Simulation summary

r²SCAN+rVV10 predicts that the reaction WF6 → WF5* + F* at a full inhibitor layer of bis(dimethylamino)dimethylsilane (bound by SiMe2(NMe2)2 → SiC4H12N* + C2H6N*; 1.1 per nm²) on bare (100) face of TiN (lateral cell area: 1.78 nm²) has a Bader net atomic charge of the reacting Ti at the saddle point of 1.86 e, a Bader net atomic charge of the reacting W at the saddle point of 2.40 e and a Bader net atomic charge of the reacting F at the saddle point of -0.75 e.